Calculated properties

[r2SCAN] InGaZnO₄ in the amorphous state, O atom (neighbours Ga at 1.84 Å (which has 4 O), Zn at 2.06 Å (5 O), In at 2.10 Å (5 O); 3.33 Å from the defect) at an O vacancy (charge +1; the missing O was bonded to 3 In and 1 Zn; nearest metals Zn at 1.8 Å, In at 2.2 Å, In at 2.4 Å, In at 2.5 Å and Zn at 3.0 Å) (remark: a learned potential made the glass; this form is never the stable one in HSE06): net s spin on the atom (in its PAW sphere) = 0.004 electrons, net p spin on the atom (in its PAW sphere) = 0.050 electrons